Computed values

We ran r2SCAN ΔSCF on r2SCAN+rVV10 geometries on an O atom (in C5O5W; bonded to C, and to Mo of the surface) of the adsorbed product of the step W(CO)6 → W(CO)5* + CO* on adsorbate-free Mo(110) (adsorption density 0.89 nm⁻²) (remark: its lab check passed, but had no case like this; the product may have lower forms) and found that its O 1s core-level binding energy relative to EF (calibrated against one experimental peak) is 530.74 eV.
When the surface reaction between RhCl(CO)₂* and AlH₂* giving Rh(CO)₂* and AlH₂Cl* on rhodium (111) is calculated with RPBE//rev-vdW-DF2 (remark: a bond is so stretched that an adsorbate may be little more than its pieces; the barrier may be far too high, as the path may not begin at the reactant's lowest pose; only an estimate, as no saddle converged; further bonds break past the saddle), the ΔE‡ from the separately adsorbed reactants is 0.58 eV.
We ran rev-vdW-DF2 on an ordered monolayer of the carboxylic acid C11H5F17O2 (R-COOH → RCOO* + ½ H2, R = 1H,1H,2H,2H-perfluorodecyl) on bare W(110) (2.36 molecules per nm², 1 per cell) (remark: not checked against measurements) and found that its per-molecule reaction energy ΔEr (from the uncoated surface and gaseous reactant, ΔEr < 0 favorable) is -2.79 eV, its reaction energy per unit area relative to the uncoated surface and gas-phase molecules (negative = favorable) is -6.6 eV/nm² and its surface work function prior to functionalisation is 5.05 eV.
We ran ωB97M-V//ωB97X-D3(BJ) on the gas-phase dissociation InCl2(NC4H8)⁻ → InCl2⁻ + NC4H8 (ligand: pyrrolidino) (remark: not checked against measurements) and found that its D(0 K) is 0.84 eV.
When gaseous Cu(acac)(CO) (name: (acetylacetonato)(carbonyl)copper) is calculated with binary-encounter-Bethe (BEB) theory on Hartree-Fock orbitals with an ωB97M-V threshold (remark: not checked against measurements; Hartree-Fock's electronic state may differ from DFT's), the maximum of the total ionization cross section σ_ion(E) for electron collisions is 18.3 Å² and the E(σ_max) for electron-impact ionization is 96 eV.
When AsH3 adsorbed on a-Si₃N₄ surface bearing 4.3 NH₂ groups and 4.3 NH groups per nm² (1.16 nm² periodic slab, gas held at 10 Pa) is calculated with transition-state theory on rev-vdW-DF2//r2SCAN+rVV10 (remark: not checked against measurements; one patch of a glass that a learned potential made; the slab has a lower form), the log₁₀ of the equilibrium fractional surface coverage of the undissociated molecule at 250 °C, reactions excluded is -8.5.
We ran r2SCAN+rVV10 on t-phase HfO₂ (space group P42/nmc) with 6.25 cation% In and 6.25 cation% Nb (unstressed, disorder represented by a single Hf₂₈In₂Nb₂O₆₄ quasirandom cell) (remark: not checked against measurements; the tetragonal cell is distorted, and is tetragonal only on average) and found that its arithmetic mean of the Voigt and Reuss bulk moduli is 204 GPa and its shear modulus (Voigt–Reuss–Hill average) is 62 GPa.
We ran r2SCAN+rVV10 on sphalerite-type ZnO with Be occupying 4.17% of the cation sublattice (unstressed, disorder represented by a single Zn₄₆Be₂O₄₈ quasirandom cell) and found that its mean Bader charge on Zn atoms is 1.28 e, its mean Bader charge on Be atoms is 1.76 e and its mean Bader charge on O atoms is -1.30 e.
When the aqueous [VF₄(H₂O)₂]²⁻ ion (distorted octahedral, quartet) is calculated with B3LYP-D4/C-PCM with no outer waters, the shortest bond distance d(V–F) is 2.050 angstrom, the maximum V–F bond length is 2.110 angstrom and the bond length R(V–OH₂) is 2.299 angstrom.
When HN(CH₃)₂(ads) on β-Mo₂N(001) (Mo/N-term.) is calculated with rev-vdW-DF2 (remark: this method missed its lab check), the chemisorption or physisorption energy (negative if bound) is -1.51 eV and the ΔE_form with CH₄, NH₃ and H₂ gases as the energy reference is 0.38 eV.
We ran r²SCAN on an O atom (bonded to 1 Ga and 2 Zn at 1.81 to 1.94 Å) in amorphous In-Ga-Zn oxide (In:Ga:Zn = 1:3:6) (defect-free, quenched sample 4) (remark: such values missed their lab check; a learned potential made the glass) and found that its NQCC C_Q for ¹⁷O is 4.03 MHz and its EFG tensor asymmetry is 0.68.
We ran HSE06 on an O atom (bonded to 1 Si at 1.66 Å and 2 Hf at 2.18 to 2.26 Å; 2.1 Å from the defect's centre; 0.1 Å into the amorphous SiO2 from the interface) at an O vacancy (charge +2; 0.5 Å into the monoclinic HfO2 from the interface) in a stack of m-HfO₂(001) on a-SiO₂ (remark: one small model of the interface; atoms move off their sites) and found that its q_IAO(O) in the ground state is -0.88 e.
We ran HSE06 on r2SCAN+rVV10 geometries on an Gd_Hf + V_O complex at the (010)-plane 180° domain wall in Pca2₁ orthorhombic Hf₀.₅Zr₀.₅O₂ (cations ordered in alternating (001) layers, Pbca-type wall reversing the tetragonal pattern but keeping polar-layer registry, q = +1 complex involving a 3-coordinate O site, at (0, 0, 0) and (0.25, -0.25, 0.25) in the paraelectric parent cell, one per 53 Å² of wall, switching path with O going through the cation plane) (remark: not checked against measurements) and found that its ΔE‡ for motion of the undefected domain wall, same area of wall is 0.849 eV.
We ran ωB97X-D3(BJ) on gaseous Zr(SH)4 (name: tetrakis(sulfanyl)zirconium) and found that its Zr(center)–S(ligand) distance is 2.410 angstrom, its smallest S–Zr–S bond angle is 109 degrees and its largest S–Zr–S bond angle is 110 degrees.
When the initial uptake of HfI4 with no inhibitor on bare W(110) vs. a-SiO₂ (4.1 OH/nm²) (p_precursor = 10 Pa) is calculated with transition-state theory on rev-vdW-DF2//r2SCAN+rVV10 (no better than guessing on published processes) (remark: this method missed its lab check on sticking probabilities; first steps on ideal surfaces, not a film's selectivity; one patch of a glass that a learned potential made; the reference surface relaxed to a lower form; the slab has a lower form; this approach missed its lab check on selectivity; uptake on W(110) may be too high), the log10 of the relative uptake rate on W(110) versus SiO₂ at 150 °C is 0.0, the log10 of the relative uptake rate on W(110) versus SiO₂ at 250 °C is 0.0 and the log10 of the relative uptake rate on W(110) versus SiO₂ at 350 °C is 0.2.
When the Al(NH₂)₂⁺ + H + 2e⁻ channel in electron ionization of gaseous AlH(NH₂)₂ is calculated with r2SCAN-D4//ωB97X-D3(BJ) (remark: not checked against measurements), the thermochemical reaction threshold ΔE(0 K) is 10.31 eV.
When C at the Cu(111)/N-terminated wurtzite AlN(0001̄) coincidence interface (one impurity atom per 0.72 nm², near-coincidence match of 13:9 surface cells, in-plane rotation 13.9°, misfit accommodated by straining AlN -2.2% and -2.2%) is calculated with r²SCAN (remark: this method missed its lab check; an idealized interface, with no sites tried inside the AlN; may not be fully relaxed; the conductor would break within itself first; the fracture surfaces are metastable; includes a transfer of charge that parted faces wouldn't have), the Rice-Wang change in work of separation per solute atom, solute on the AlN fracture surface (negative if embrittling) is -3.28 eV and the change in interfacial work of separation ΔW_sep per area, solute on the AlN side after fracture is -0.73 J/m2.
When the product adduct of MoO(OSiH₂OSiH₂OH)F₃ and HF resulting from the gas-phase reaction between MoOF₄ and HOSiH₂OSiH₂OH (singlet; second reactant: a molecular model of a pair of neighbouring silanols; surface modeled: silica) is calculated with ωB97X-D3(BJ), the H-F bond distance (bond that forms during the reaction) is 0.99 angstrom and the Mayer bond index of the H-F bond that the reaction creates is 0.79.
When the reaction O-SiH2(NHtBu)* + H2O → O-SiH2(OH)* + tBuNH2 (co-reactant's ligand exchange; following O-H* + SiH2(NHtBu)2 → O-SiH2(NHtBu)* + tBuNH2; the grafted Si is bonded to one O of the surface) on amorphous SiO₂ with 4.1 OH groups per square nanometer (1.45 nm² supercell) is calculated with HSE06-D3(BJ)//r2SCAN+rVV10 (remark: r2SCAN+rVV10 missed its lab check on barriers; a higher saddle may lie on the way; one patch of a glass that a learned potential made; the by-product is still bonded), the reverse activation energy from the adsorbed products is 0.16 eV.
We ran rev-vdW-DF2 on Al/Co-terminated CoAl(110) with adsorbed C2 (remark: this method missed its lab check; the program warned about an electronic state) and found that its E_f (vs. CH₄(g), H₂(g)) is 3.45 eV.
When gaseous IrMe3 (name: trimethyliridium) is calculated with binary-encounter-Bethe (BEB) theory on Hartree-Fock orbitals with an ωB97M-V threshold (remark: not checked against measurements; Hartree-Fock's electronic state may differ from DFT's), the electron-impact TICS at 8 eV is 0.0871 Å², the electron-impact TICS at 10 eV is 0.483 Å², the electron-impact TICS at 12 eV is 1.20 Å², the electron-impact TICS at 15 eV is 2.92 Å², the electron-impact TICS at 20 eV is 6.63 Å² and the electron-impact TICS at 30 eV is 11.6 Å².
When CH₂CH* → CH₂* + CH* on Si-terminated TaSi₂(101̄2) is calculated with r2SCAN+rVV10//rev-vdW-DF2 (remark: not checked against measurements; the surface itself rearranges), the reaction energy relative to isolated adsorbed species, without coadsorbate interactions is -0.27 eV.
We ran DD-r2SCAN on a vacancy of Zn next to interstitial H in InGaZnO4 [P2/m] (with its cations ordered, net spin 1 μB at charge 0 and 0 μB at charge -1) (remark: one charge is never the lowest (negative U); such values missed their lab check) and found that its Eem^vert (e⁻ capture, initial q = 0) is 1.04 eV and its E_opt (vertical), hole photoionization to the valence band from charge 0 is 3.04 eV.
We ran ωB97M-V//PBE0-D3(BJ) on the gas-phase reaction In(nPr)Cl2 → InHCl2 + propene (remark: not checked against measurements) and found that its molar enthalpy of reaction, Δ_rH_m, at 298 K is 105.2 kJ/mol, its reaction Gibbs free energy at 298 K and 1 bar is 58 kJ/mol, its reaction Gibbs free energy at 500 K and 1 bar is 23 kJ/mol and its reaction Gibbs free energy at 700 K and 1 bar is -13 kJ/mol.